Simulation summary

## DyCuAs2 (space group P4/nmm)
DFT (PBE) results
calculated density: 8.28 g cm⁻³
decomposition energy ΔE_d (compound minus competing phases): -44 meV per atom
density of states at the Fermi level: 0.25 per eV per atom

## claudetite II (As2O3) (space group P21/c)
r2SCAN+D4 results
calculated density: 3.92 g cm⁻³
measured: density 4020 kg/m³, or 4.02 g/cm³ (monoclinic (claudetite II))

## Ac7Pt4As6 (space group R-3m)
DFT (r2SCAN) results
calculated density: 9.67 g cm⁻³
decomposition energy ΔE_d (compound minus competing phases): 5 meV per atom
cohesion energy: 5.33 eV atom⁻¹
density of states at the Fermi level: 0.24 per eV per atom

## CuTe2Cl (space group P2_1)
r2SCAN+rVV10 results
calculated density: 5.24 g cm⁻³
decomposition energy ΔE_d (compound minus competing phases): 17 meV per atom
cohesion energy: 2.97 eV atom⁻¹